First-principles data

We ran HSE06 on P on O's site in cubic SrTiO3 (Pm-3m) (remark: this charge state isn't settled) and found that its d<sub>NN</sub>(P–O) at q = +5 is 1.56 Å, its off-centre displacement of the P atom at charge +5 is 0.88 Å, its d<sub>NN</sub>(P–O) at q = +3 is 1.64 Å, its off-centre displacement of the P atom at charge +3 is 0.73 Å, its d<sub>NN</sub>(P–Ti) at q = -1 is 2.20 Å and its off-centre displacement of the P atom at charge -1 is 0.19 Å.
When HI adsorbed on TiN(111) terminated by a NH monolayer that continues the N sublattice (adsorbed as the whole molecule, 1.08 per square nanometre) is calculated with r²SCAN+rVV10 (remark: an idealized termination; at best metastable, as a reacted form is lower in r2SCAN+rVV10), the smallest interatomic distance between non-bonded adsorbate H and surface Ti atoms is 2.73 Å and the largest Δd(I-H) on adsorption is 0.038 Å.